First-principles data

Task: estimate the r²SCAN+rVV10 result for Cu$_{16}$Cd$_{7}$NiSn$_{8}$Te$_{16}$S$_{16}$ (Fmm2, #42) (remark: the magnetic order is undecided).
Answer: net magnetization 0.0 μB per atom

Task: estimate the the study of adsorption in HSE06+D4 (starting from r²SCAN's structures) result for the (110) facet of lithium nickel niobium oxide (LiNiNbO$_{4}$) (P4$_{1}$22, #91) (slab: large).
Answer: energy of adsorption of NH$_{3}$ from the D4-corrected HSE06 hybrid functional -1.12 eV

Task: estimate the r²SCAN result for Ta4GaSi (P4/mcc).
Answer: net magnetization 0.0 μB per atom

Task: estimate the r²SCAN result for radium ruthenium oxide (Ra$_{2}$Ru$_{2}$O$_{7}$) (R-3m, #166).
Answer: density ρ 7.92 g/cm3, energy above the lowest-energy combination of other phases 298 meV per atom and cohesive energy 4.80 eV atom⁻¹

Task: estimate the r²SCAN result for the (01-12) facet of praseodymium thorium arsenide (Pr$_{3}$Th$_{5}$As$_{8}$) (R-3m, #166).
Answer: surface energy per unit area 0.8 J m⁻²

Task: estimate the r²SCAN result for barium silver telluride (Ba$_{2}$Ag$_{2}$Te$_{3}$) (C2/m, #12).
Answer: density ρ 6.11 g/cm3, energy above the lowest-energy combination of other phases 33 meV per atom and cohesive energy 3.61 eV atom⁻¹

Task: estimate the r²SCAN result for lanthanum ruthenium germanide (LaRu$_{2}$Ge$_{2}$) (I4/mmm, #139).
Answer: modulus of rigidity (G) 66 GPa and Young's modulus 168 GPa

Q: What does r²SCAN+rVV10 give for hafnium oxide (Hf$_{4}$O) (Cmce, #64)?
A: The formation energy from the elements is -1.2 eV atom⁻¹.

Task: estimate the r²SCAN result for the (101) surface of Ti2Co7 (Fmmm).
Answer: electron work function 4.2 eV

Task: estimate the r²SCAN result for holmium gallium sulfide (Ho$_{5}$GaS$_{4}$) (I4/m, #87).
Answer: volume 22 A^3/atom

Q: What does r²SCAN+rVV10 give for the (0001) surface of TbH2Br (R-3m) (remark: 4f levels left out)?
A: The electron affinity χ from a semilocal functional is 3.44 eV and the E$_{vac}$ − E$_{VBM}$ (semilocal DFT) is 5.43 eV.

Q: What does r²SCAN give for scandium gallium silicide (Sc$_{6}$GaSi$_{2}$) (P-62m, #189)?
A: The surface energy γ of the lowest-energy face in its most stable termination is 1.32 J m⁻².